When the Si-site vacancy at the Si-terminated surface of the MnP-type PdSi(011) slab (without reconstruction, thermodynamically most stable termination) is calculated with RPBE (remark: not checked against measurements; this ideal face wouldn't be stable in equilibrium), the E_f^eff at 300 °C (relative to stoichiometric bulk) is 0.22 eV. When the gas-phase reaction SnHI3⁻ → SnHI2⁻ + I is calculated with ωB97M-V//ωB97X-D3(BJ) (remark: not checked against measurements), the ΔE_diss(0 K) is 1.31 eV. When AlMe3 adsorbed on α-cristobalite SiO2(101) with 4.9 Cl per nm² (undissociated, 0.61 molecules/nm²) is calculated with ωB97M-V//r2SCAN+rVV10 (remark: not checked against measurements; at best metastable, as a reacted form is lower in r2SCAN+rVV10), the adsorption energy referenced to half a gas-phase Al2Me6 dimer is 0.02 eV. We ran RPBE on substitutional phosphorus on the silicon site in B20 cobalt monosilicide (remark: not checked against measurements) and found that its lowest principal value of the force dipole tensor (positive when it dilates the crystal) is -2.3 eV, its P_2, elastic dipole tensor eigenvalue with P_1 ≤ P_2 ≤ P_3 (positive for expansion) is -0.2 eV and its elastic dipole tensor, max. principal value (> 0 for expansion) is -0.2 eV. We ran LAK on r2SCAN geometries on a Ga atom (bonded to 4 O; 3.28 Å from the defect) at an O vacancy holding one H (charge -1; as H on metal; the missing O was bonded to 1 In, 1 Ga and 1 Zn; nearest metals Zn at 1.5 Å, Ga at 2.0 Å, In at 2.8 Å, In at 3.2 Å and Ga at 3.3 Å) in amorphous InGaZnO4 quenched at 270 K/ps (remark: such values missed their lab check; a learned potential made the glass; it may ionize in a larger cell; metals trap two of the electrons, and in HSE06 such forms are almost never as stable as charge +1) and found that its NQCC C_Q for Ga-71 is -22.4 MHz. When the reaction Ru(tmm)(CO)3 → Ru(tmm)(CO)2* + CO (Ru(tmm)(CO)3 = tricarbonyl(trimethylenemethane)ruthenium) at a full inhibitor layer of benzotriazole (bound by benzotriazole + NH2* → C6H4N3* + NH3; 3.4 per nm²) on NH2/NH-terminated amorphous Si3N4 (4.3 NH2/nm², 4.3 NH/nm²) (surface cell area 1.16 nm²) is calculated with ωB97M-V//r2SCAN+rVV10 (remark: not checked against measurements; from a constrained structure, not a true saddle; its edge-sharing tetrahedra may be unusually reactive; one patch of a glass that a learned potential made; the slab has a lower form), the apparent barrier (transition state vs. separated reactants) is 2.63 eV, the energy barrier with respect to the adsorbed state is 3.32 eV and the change in transition-state energy on inhibition, inhibited minus uninhibited, most favourable site on each surface is 1.78 eV. We ran scalar-relativistic r2SCAN on an isolated neutral Cr–I atom pair (most stable electronic state found) and found that its E(next) − E(lowest) for the electron configurations found at R = 0.35 Å is 0.05 eV, its E(next) − E(lowest) for the electron configurations found at R = 0.4 Å is 0.01 eV, its E(next) − E(lowest) for the electron configurations found at R = 0.7 Å is 0.89 eV, its E(next) − E(lowest) for the electron configurations found at R = 1 Å is 0.43 eV, its E(next) − E(lowest) for the electron configurations found at R = 1.1 Å is 0.23 eV and its E(next) − E(lowest) for the electron configurations found at R = 1.2 Å is 0.46 eV. We ran rev-vdW-DF2//r2SCAN+rVV10 on the reaction O-H* + Ru(tmm)(CO)3 → O-Ru(CO)3(tmm·H)* (Ru(tmm)(CO)3 = tricarbonyl(trimethylenemethane)ruthenium) on TiN(111) + 1 ML O (next-layer N sites) + 1/3 ML H (on O) (surface cell area 0.93 nm²) (remark: r2SCAN+rVV10 missed its lab check on barriers; a structure isn't fully relaxed; the saddle may be that of another motion) and found that its energy barrier with respect to the adsorbed state is 1.53 eV and its apparent barrier (transition state vs. separated reactants) is 0.93 eV.